Ho2AlSi2 in Immm, (001) surface, ending in Ho over AlSi2 | r2SCAN | surface formation energy 1.96 J m-2